Q: What does PBEsol give for the (100) surface of MgCd2SSe2 (Cmc21) (18.9 Å film)?
A: The VBM depth below vacuum is 6.2 eV.

Q: What does HISS give for a free-standing 2D crystal of LaH<sub>2</sub>Cl (No. 166) (2 monolayers)?
A: The VBM depth below vacuum is 7.0 eV.

Task: estimate the TASK result for a (001)-oriented slab of ordered Cd<sub>0.5</sub>Hg<sub>0.5</sub>Te (~12 Å thick, indexed on the ordered crystal's axes, outermost Te replaced by Se).
Answer: VBM depth below vacuum 4.9 eV

Task: estimate the PBEsol result for a (1 1 0)-oriented surface of BaGeP<sub>2</sub> (No. 122) (thickness t = 15.2 Å).
Answer: VBM depth below vacuum 3.9 eV

Q: What does N12-SX give for a (1 0 0)-oriented surface of AuSc<sub>3</sub>O<sub>6</sub> (No. 2) (thickness t = 9.6 Å)?
A: The VBM depth below vacuum is 6.5 eV.

Q: What does BLYP give for a (11-20)-oriented surface of La<sub>2</sub>UO<sub>6</sub> (No. 164) (thickness t = 3.9 Å)?
A: The VBM depth below vacuum is 5.1 eV.

Q: What does LDA give for a (0 1 0)-oriented surface of ordered In<sub>0.5</sub>Ga<sub>0.5</sub>As<sub>0.5</sub>Sb<sub>0.5</sub> (No. 8) (thickness t = 4.3 Å)?
A: The VBM depth below vacuum is 5.1 eV.

Q: What does HISS give for a (1 0 0)-oriented surface of ordered InP<sub>0.4</sub>As<sub>0.6</sub> (No. 5) (thickness t = 14.2 Å)?
A: The VBM depth below vacuum is 5.1 eV.